BeAl2S4 (I-4)
functional: derived from the RPA on formation and cohesion (on PBEsol's orbitals)
ΔEf per S atom (RPA): -2.29 eV